First-principles data

Calculations on wurtzite mercuric telluride [P6<sub>3</sub>mc] (-1.2% biaxial strain in the (11-20) plane) with Stillinger-Weber (force field) yield a total energy per atom referenced to zero strain of 1.877 meV per atom and a mean in-plane normal stress in the tension-positive convention of -0.740 GPa.

Calculations on a two-dimensional crystal of boron nitride (+1% biaxial strain in its plane) with PBEsol yield a total energy per atom referenced to zero strain of 5.779 meV per atom and a mean in-plane stress (σ<sub>xx</sub> + σ<sub>yy</sub>)/2 (negative in compression) of 3.433 N/m.

Calculations on ordered Sn<sub>0.5</sub>Si<sub>0.5</sub>O<sub>2</sub> [P2<sub>1</sub>] (+0.75% shear strain between [001] and [010]) with PBEsol yield a total energy per atom referenced to zero strain of -0.059 meV per atom and a shear stress τ of 0.108 GPa.

Calculations on zinc silicon nitride [P3m1] (+3% biaxial strain in the (11-20) plane, other dimensions held) with PET-MAD-S 1.6 (machine-learned potential) yield a total energy per atom referenced to zero strain of 24.32 meV per atom and a mean in-plane normal stress in the tension-positive convention of 11.44 GPa.

Calculations on a two-dimensional crystal of GeSb<sub>2</sub>SeTe<sub>3</sub> (+1% uniaxial strain along a shortest lattice vector) with PBEsol yield a total energy per atom referenced to zero strain of 0.467 meV per atom and a uniaxial stress as force per unit width (positive for tension) of 0.883 N/m.

With MACE-MPA-0 (machine-learned potential), we obtain for HfSnS4 [Cmmm] (+1.5% biaxial strain in the (001) plane) a total energy per atom referenced to zero strain of 3.115 meV per atom and a mean in-plane normal stress in the tension-positive convention of 1.419 GPa.

Calculations on ordered GeS<sub>0.5</sub>Se<sub>0.5</sub> [Pmn2<sub>1</sub>] (+2.4% biaxial strain in the (010) plane, other dimensions held) with LDA yield a total energy per atom referenced to zero strain of 7.757 meV per atom and a mean in-plane normal stress in the tension-positive convention of 2.660 GPa.

With PET-OMat-S (machine-learned potential), we obtain for hexagonal La2O3 [P-3m1] (+3% biaxial strain in the (0001) plane, other dimensions held) a total energy per atom referenced to zero strain of 26.62 meV per atom and a mean in-plane normal stress in the tension-positive convention of 7.954 GPa.

Calculations on perovskite-type RbNbO3 [Amm2] (+2.4% uniaxial strain along [001]) with rev-vdW-DF2 yield a total energy per atom referenced to zero strain of 2.506 meV per atom and a tension-positive uniaxial stress of 2.308 GPa.

Calculations on tetramanganese nitride [Pm-3m] (+2.4% biaxial strain in the (111) plane, other dimensions held) with PBE (remark: doubtful: it includes the strain energy of another functional's geometry) yield a total energy per atom referenced to zero strain of -15.69 meV per atom.

With PBE+D3(BJ), we obtain for TiSn<sub>2</sub>S<sub>4</sub>Se<sub>2</sub> [P-3m1] (+0.8% biaxial strain in the (0001) plane) a total energy per atom referenced to zero strain of 1.180 meV per atom and a mean in-plane normal stress in the tension-positive convention of 1.127 GPa.

Calculations on Au<sub>7</sub>In<sub>3</sub>Sn<sub>2</sub>Bi<sub>3</sub> [P3m1] (-1% biaxial strain in the (0001) plane) with PET-MAD-S 1.6 (machine-learned potential) yield a total energy per atom referenced to zero strain of 0.357 meV per atom and a mean in-plane normal stress in the tension-positive convention of -0.236 GPa.

Calculations on FeCo2Ni [P4/mmm] (+1% biaxial strain in the (100) plane, other dimensions held) with PET-OMat-S (machine-learned potential) yield a total energy per atom referenced to zero strain of 2.581 meV per atom and a mean in-plane normal stress in the tension-positive convention of 3.651 GPa.

With MACE-MPA-0 (machine-learned potential), we obtain for InAl<sub>4</sub>As<sub>4</sub>Sb [Imm2] (+1.2% uniaxial strain along [100]) a total energy per atom referenced to zero strain of 0.881 meV per atom and a tension-positive uniaxial stress of 0.911 GPa.

With GFN1-xTB (tight binding), we obtain for SiGe [Cm] (-2% biaxial strain in the (010) plane) a total energy per atom referenced to zero strain of 8.783 meV per atom and a mean in-plane normal stress in the tension-positive convention of -3.054 GPa.

Calculations on LaGaAs [I-4m2] (-1% biaxial strain in the (100) plane) with PET-OMat-S (machine-learned potential) yield a total energy per atom referenced to zero strain of 1.564 meV per atom and a mean in-plane normal stress in the tension-positive convention of -0.993 GPa.

With GFN1-xTB (tight binding), we obtain for ordered Sn<sub>0.125</sub>Si<sub>0.875</sub> [Pm] (+1.5% biaxial strain in the (100) plane) a total energy per atom referenced to zero strain of 5.275 meV per atom and a mean in-plane normal stress in the tension-positive convention of 2.412 GPa.

With r2SCAN, we obtain for AgAuCuSn [P3m1] (-3% biaxial strain in the (0001) plane) (remark: doubtful) a total energy per atom referenced to zero strain of 12.87 meV per atom.

Calculations on BST50 [P4/mmm] (+0.75% uniaxial strain along [001]) with PBE yield a total energy per atom referenced to zero strain of 0.467 meV per atom and a tension-positive uniaxial stress of 1.770 GPa.

Calculations on SiGe5N8 [Pm] (+2.25% shear strain between [010] and [001]) with PBE yield a total energy per atom referenced to zero strain of 1.412 meV per atom and a shear stress τ of 1.561 GPa.

Calculations on cubic Rb<sub>3</sub>Bi (-1.6% uniaxial strain along [110]) with r2SCAN yield a total energy per atom referenced to zero strain of 0.524 meV per atom and a tension-positive uniaxial stress of -0.225 GPa.

With SevenNet-0 (machine-learned potential), we obtain for Ta<sub>2</sub>CN [P-6m2] (+2.4% uniaxial strain along [0001]) a total energy per atom referenced to zero strain of 9.862 meV per atom and a tension-positive uniaxial stress of 11.40 GPa.

With GFN1-xTB (tight binding), we obtain for PbRu<sub>3</sub>O<sub>8</sub> [C2/m] (-1% uniaxial strain along [001]) a total energy per atom referenced to zero strain of 0.548 meV per atom and a tension-positive uniaxial stress of -0.807 GPa.

Calculations on zinc-blende cadmium telluride (-1% biaxial strain in the (110) plane) with PBEsol yield a total energy per atom referenced to zero strain of 1.620 meV per atom and a mean in-plane normal stress in the tension-positive convention of -0.655 GPa.

Calculations on ordered Ge<sub>0.75</sub>Si<sub>0.25</sub> [C2/m] (+0.8% biaxial strain in the (100) plane) with GFN1-xTB (tight binding) yield a total energy per atom referenced to zero strain of 1.358 meV per atom and a mean in-plane normal stress in the tension-positive convention of 1.134 GPa.

Calculations on CoNiSi<sub>4</sub> [P4/mmm] (-1.6% uniaxial strain along [100]) with PET-OMAD-S (machine-learned potential) yield a total energy per atom referenced to zero strain of 2.165 meV per atom and a tension-positive uniaxial stress of -3.395 GPa.

With PET-OMat-S (machine-learned potential), we obtain for CdHg<sub>2</sub>Zn<sub>3</sub>O<sub>6</sub> [Cm] (+3% biaxial strain in the (100) plane, other dimensions held) a total energy per atom referenced to zero strain of 15.39 meV per atom and a mean in-plane normal stress in the tension-positive convention of 5.208 GPa.

With r²SCAN+D3(BJ), we obtain for Ta<sub>2</sub>MoReS<sub>8</sub> [Cm] (-1.2% biaxial strain in the (100) plane) a total energy per atom referenced to zero strain of 4.928 meV per atom and a mean in-plane normal stress in the tension-positive convention of -3.378 GPa.

With PBEsol, we obtain for WSiC<sub>2</sub> [Cm] (+1% uniaxial strain along [100]) a total energy per atom referenced to zero strain of 1.105 meV per atom and a tension-positive uniaxial stress of 3.192 GPa.

Calculations on a sheet of ScSbSe2Te (+0.5% biaxial strain in its plane) with PET-OMat-S+D3(BJ) (machine-learned potential) yield a total energy per atom referenced to zero strain of 0.339 meV per atom and a mean in-plane stress (σ<sub>xx</sub> + σ<sub>yy</sub>)/2 (negative in compression) of 0.393 N/m.

With PBEsol, we obtain for Sc<sub>3</sub>InGaN<sub>5</sub> [Cm] (+2.4% biaxial strain in the (001) plane) a total energy per atom referenced to zero strain of 13.51 meV per atom and a mean in-plane normal stress in the tension-positive convention of 7.624 GPa.

With PET-OMAD-S (machine-learned potential), we obtain for SrCa<sub>2</sub>F<sub>6</sub> [I4/mmm] (+3% uniaxial strain along [100], other dimensions held) a total energy per atom referenced to zero strain of 4.857 meV per atom and a tension-positive uniaxial stress of 3.554 GPa.